Simulation summary

Ca1 Dy1 S2 [Fd-3m] / PBEsol / bulk elastic modulus: 82 GPa